compound; space group; case; theory; remark; ¹¹⁵In hyperfine A-tensor eigenvalue with the smallest absolute value [MHz]; intermediate-magnitude principal value of the ¹¹⁵In hyperfine tensor [MHz]; ¹¹⁵In HFC tensor principal value of greatest magnitude [MHz]
bixbyite In2O3; Ia-3; C on O's site, charge +3, spin 1/2, about C1 symmetry, nucleus: In with 3 O at 2.01 to 2.32 Å and 1 C at 2.12 Å, with the most spin; hybrid DFT (HSE06); "this charge is never the stable one; the isotropic part lacks core polarization"; 1175; 1180; 1425